Computed values

Q: What does r²SCAN+rVV10 give for SnGe6Si (I-42m)?
A: The formation enthalpy is 0.03 eV per atom.

Task: estimate the r²SCAN+D4 result for Lu2YC (R-3m).
Answer: equilibrium crystal shape (ECS) elongation 1, Wulff shape flatness 1.16, average surface energy of the equilibrium crystal shape 1.19 J/m^2 and nanoparticle formation energy (size 5 nm) -0.125 eV per atom

Task: estimate the PBE0 result for orthorhombic Zr12Sn2TcSiO32 (Fmm2).
Answer: volume 11.0 A^3/atom

Q: What does r2SCAN meta-GGA give for tetragonal Ni9Zn2SbN3 (P4/mmm)?
A: The calculated density is 8.40 g cm⁻³, the E_coh is 4.20 eV per atom and the density of states at the Fermi level is 0.54 per eV per atom.

Task: estimate the r²SCAN+rVV10 result for monoclinic HfSn2O4 (P21/c).
Answer: formation enthalpy -2.45 eV per atom

Task: estimate the GGA-PBEsol result for rhombohedral Cs3Pt2Cu (R-3c).
Answer: calculated density 6.92 g cm⁻³ and density of states at the Fermi level 0.59 per eV per atom

Task: estimate the r2SCAN meta-GGA result for rhombohedral NiGaSn (R-3m).
Answer: formation enthalpy -0.23 eV per atom

Q: What does r2SCAN meta-GGA give for rhombohedral Ni2InRhO6 (R3)?
A: The shear modulus is 68 GPa and the modulus of elasticity is 184 GPa.